Computed values

When the (001) surface of Ni8Sn2Sb [Immm] (10.9 Å film) is calculated with HSE, the theoretical electronic band gap is 0.00 eV.
We ran HSE12s on YTiCu6 [Pmm2] and found that its theoretical electronic band gap is 0.00 eV.
We ran AM05 on In3AlGaP5 [Pm] and found that its theoretical electronic band gap is 1.04 eV.
When the (100) surface of Zr2InAl [I-4m2] (10.4 Å film) is calculated with r2SCAN+D3(BJ)-ATM, the theoretical electronic band gap is 0.00 eV.
We ran r²SCAN on the (100) surface of K2MgH4 [I4/mmm] (10.0 Å film) and found that its theoretical electronic band gap is 3.27 eV.
When trigonal CdNa2STe [No. 156] is calculated with N12-SX, the theoretical electronic band gap is 2.24 eV.
When the (11-20) facet of rhombohedral NiRhTi2Sb2 [No. 160] (8.4-Å-thick slab) is calculated with HSE (remark: doubtful), the theoretical electronic band gap is 0.38 eV.
We ran GGA-PBEsol on the (0 1 0) facet of monoclinic Hf6C5O [No. 12] (9.8-Å-thick slab) and found that its theoretical electronic band gap is 0.00 eV.
We ran HSE on Ti2HfIr2CoGa2 [P-4m2] (remark: doubtful: it relaxed to a cell whose proportions differ from the given one's by over 8%) and found that its theoretical electronic band gap is 0.00 eV.
We ran GGA-PBEsol on CsBrF6 [R-3] and found that its theoretical electronic band gap is 4.00 eV.
We ran r²SCAN on a slab model of the (10-11) surface of Ga3Ba (thickness of about 7 Å, with substitution of the outermost Ga by Al) and found that its theoretical electronic band gap is 0.00 eV.
When Li3Al2GaO6 [C2/m] is calculated with GW (G0W0@PBE), the theoretical electronic band gap is 7.71 eV.
When the (1 1 0) facet of tetragonal Au2Ni [No. 139] (4.0-Å-thick slab) is calculated with LDA, the theoretical electronic band gap is 0.00 eV.
When the (1 0 1) facet of tetragonal Al4CuTi5 [No. 123] (11.1-Å-thick slab) is calculated with HSE, the theoretical electronic band gap is 0.00 eV.
When the (11-20) surface of Ba4N2HBr [R-3m] (10.0 Å film) is calculated with r²SCAN, the theoretical electronic band gap is 1.19 eV.
We ran v2-sregTM on the (1 1 0) facet of cubic AlRuVTa [No. 216] (6.6-Å-thick slab) and found that its theoretical electronic band gap is 0.00 eV.